* h-BN (P63/mmc), Be on B's site next to C on B's site, at the measured lattice, charge -1, spin 1/2, about Cs symmetry: PBEsol on HSE06 geometries N↑ − N↓ summed over all B atoms 0.43 electrons, N↑ − N↓ summed over all Be atoms 0.01 electrons, N↑ − N↓ summed over all C atoms 0.40 electrons, N↑ − N↓ summed over all N atoms 0.16 electrons